Task: estimate the LDA (VWN) result for tetragonal RhIn2 (I4/mcm) (remark: doubtful).
Answer: density of electronic states g(E) within roughly 0.2 eV on either side of the Fermi level 0.530 states/eV per atom

Task: estimate the r2SCAN+SOC result for SrCuSi (P63/mmc) (remark: doubtful: the average over energy may be far from the value at the Fermi level itself, and can even change the other way).
Answer: density of electronic states g(E) within roughly 0.2 eV on either side of the Fermi level 0.642 states/eV per atom

Q: What does LDA give for rhombohedral MgTaN2 (R-3m)?
A: The density of electronic states g(E) within roughly 0.2 eV on either side of the Fermi level is 0.265 states/eV per atom and the Fermi-surface average of vF is 6.629 10⁵ m/s.

Q: What does PBEsol+D3(BJ) give for cubic Cu7Si (Fm-3m)?
A: The density of electronic states g(E) within roughly 0.2 eV on either side of the Fermi level is 0.275 states/eV per atom.

Q: What does HSE give for orthorhombic HfSc3Co2 (Fmm2)?
A: The density of electronic states g(E) within roughly 0.2 eV on either side of the Fermi level is 0.705 states/eV per atom.

Q: What does HSE give for L12 FePt3 (Pm-3m) (remark: not the ground state)?
A: The density of electronic states g(E) within roughly 0.2 eV on either side of the Fermi level is 0.335 states/eV per atom, the electron spin polarization in an energy window around EF is -22.30 % and the largest atomic spin magnetic moment is 3.852 μ_B.
Experiment gives FePt3 (Pm-3m) an ordered moment of 3.3 μB (for Fe).

Q: What does HSE give for hexagonal Ni6InSb (P-6m2)?
A: The density of electronic states g(E) within roughly 0.2 eV on either side of the Fermi level is 0.369 states/eV per atom.

Task: estimate the HSE result for rhombohedral SrMgCu2 (R-3m).
Answer: density of electronic states g(E) within roughly 0.2 eV on either side of the Fermi level 0.411 states/eV per atom, Fermi-surface average of vF 8.151 10⁵ m/s, shear modulus (VRH average) 16.67 GPa, Hill-averaged Young's modulus 43.42 GPa, stiffness matrix element C11 73.93 GPa and stiffness matrix element C12 39.97 GPa